Q: What does HSE06-D3(BJ)//r2SCAN+rVV10 give for the reaction Sn* + 4 F* + HCOOH(g) → Sn vacancy + SnF3(HCOO)(g) + HF(g) at a top Sn atom (originally bonded to 6 F) on (001) SnF4 surface (1.65 nm² surface cell) (remark: r2SCAN+rVV10 missed its lab check on which materials etch)?
A: The overall reaction energy per removed atom is 3.87 eV.

Q: What does r2SCAN+rVV10 give for the reaction O(surface) + 2 HCl(g) → 2 Cl(surface) + H2O(g) on initially bare m-HfO2(-111) after substitution of 5.3 O/nm² by 2 Cl per O removed (1.31 nm² surface cell) (remark: not checked against measurements; a rebuilt layer, which a real surface needn't reach)?
A: The coverage-averaged reaction energy, 0 → this coverage is -1.12 eV and the mean energy change of the reaction on going from 3.1 nm⁻² to this coverage is -0.16 eV.

Task: estimate the harmonic transition-state theory on r2SCAN+rVV10//rev-vdW-DF2 result for Ru(CH2CHCH2)(CH2CCH2)* dissociation into Ru(CH2CHCH2)* and CH2CCH2* on Ru(0001) (remark: the same calculation in rev-vdW-DF2 missed its lab check on barriers).
Answer: 200 °C forward rate constant, log10(k/s⁻¹) 7.0, 300 °C forward rate constant, log10(k/s⁻¹) 8.3, 400 °C forward rate constant, log10(k/s⁻¹) 9.1 and log10(k_rev/s⁻¹) at 300 °C, per site at unit coverages 9.8

Q: What does DFT (PBEsol) give for polar orthorhombic (Pca21) HfO2 with La on 6.25% of the cation sites and Ta on 6.25% of the cation sites (stress-free, one quasi-random Hf28La2Ta2O64 cell)?
A: The ε_r^S (static, mean) is 24.2, the static dielectric constant along the long a axis at fixed strain is 21.5, the b-axis static k value at fixed strain is 27.0 and the clamped static relative permittivity along the polar axis c is 24.2.

Q: What does r2SCAN-D4//rev-vdW-DF2 give for solid Sc(C5Me5)2(CH2SiMe3) (CH2SiMe3 has SMILES C[Si](C)(C)[CH2-]) (molecular crystal, space group P21/c, 4 formula units per primitive cell) (remark: the same calculation in rev-vdW-DF2 missed its lab check on differences between like compounds)?
A: The static sublimation energy without vibrational contributions is 123.5 kJ/mol, the Δ_subH at 298 K (approximated by static Δ_subE − 2RT) is 118.6 kJ/mol and the D4 dispersion contribution to the static sublimation energy is 85.7 kJ/mol.

Q: What does r2SCAN meta-GGA give for an O atom (bonded to 3 In and 1 Zn; 3.18 Å from the defect) at an O vacancy holding two H (charge +2; as one H on metal and a hydroxyl; the missing O was bonded to 1 In and 3 Zn; nearest metals Zn at 1.8 Å, In at 2.0 Å, Zn at 2.4 Å, Zn at 2.4 Å and In at 3.6 Å) in amorphous In-Ga-Zn oxide (In:Ga:Zn = 5:1:6) (remark: such values missed their lab check; a learned potential made the glass; includes a lasting rearrangement of the glass)?
A: The ¹⁷O C_Q is 2.30 MHz and the asymmetry parameter η of the electric field gradient tensor is 0.21.

Task: estimate the rev-vdW-DF2 on r2SCAN+rVV10 geometries result for one H2O molecule in amorphous Ta3N5 network (guest in the most stable position of one cell, its centre 2.25 Å from the nearest atom of the empty glass, nearest guest–host pair H–N at 1.71 Å) (remark: not checked against measurements; a learned potential made the glass; for the intact gas, which may also react with the glass).
Answer: solution energy (relative to the free gas, negative if bound) -0.28 eV

Task: estimate the r2SCAN meta-GGA result for a near-interface Si dangling bond with three C back-bonds at SiO2/4H-SiC(1-100) (0.2 Å into the 4H-SiC from interface 1, total charge 0, reaction: Si• + H2 → Si-H + H) (remark: one path at one site in one model; the end was held apart, and is no minimum; a doubtful saddle; no saddle lies above both ends; only H's modes are counted; the same calculation in HSE06 missed its lab check).
Answer: zero-point energy of the transition state minus that of the reactant state, with hydrogen -0.060 eV, ZPE correction to the forward barrier (D) -0.043 eV, ZPVE correction to the reverse reaction barrier with H 0.000 eV, ΔZPE of the reverse barrier with deuterium 0.000 eV, ΔE_ZPE (reaction, H) -0.060 eV and reaction-energy shift from zero-point motion for ²H -0.043 eV

Q: What does r2SCAN+rVV10 give for F2 precursor or reactant on a dried a-SiO2 film surface with strained, exposed Si and 1.4 free OH/nm² (non-dissociative adsorption, θ = 0.69 nm⁻²) (remark: one small patch, and a learned potential made the glass; the surface is metastable, as it has a lower form; at best metastable, as a reacted form is lower in r2SCAN+rVV10)?
A: The adsorbate charge state from Bader charge analysis (net charge, electron gain negative) is -0.04 e and the vacuum-level change caused by the adsorbate is 0.03 eV.

Q: What does LC-ωPBE-D3(BJ)/SMD//B3LYP-D4 with no outer waters and a literature proton hydration energy give for the acid dissociation C3H4NS⁺ ⇌ C3H3NS + H⁺ in water (ligand, in any protonation state: thiazole) (remark: the same calculation in ωB97M-V/SMD missed its lab check; the method's mean absolute error on like measurements is 3.8 log units)?
A: The dissociation constant (pKa, 25 °C) is 2.2.

Q: What does ωB97M-V//ωB97X-D3(BJ) give for the unimolecular decomposition of gaseous Al(SiH3)⁻ to SiH3 and the atomic anion Al⁻ (remark: not checked against measurements)?
A: The reaction energy for dissociation at 0 K is 2.72 eV.

Q: What does HSE06-D3//r2SCAN+rVV10 give for OH adsorbed on β-Si3N4(0001) with 6.0 NH2 and 6.0 NH per nm² (coverage 0.67 per nm², intact) (remark: not checked against measurements; the program warned about an electronic state; a self-trapped state could be lower; the gap nearly closes, so it's sensitive to the cell and method)?
A: The E_ad (negative values indicate attraction to the surface) is -0.14 eV.